Y2O2(CO3) [Cmcm] by r2SCAN → average Bader charge of Y 2.27 e, average Bader charge of C 2.38 e, average Bader charge of O -1.38 e
SrRhIrSi2 [I-4m2] by r2SCAN → average Bader charge of Sr 1.39 e, average Bader charge of Rh -0.88 e, average Bader charge of Ir -1.62 e, average Bader charge of Si 0.56 e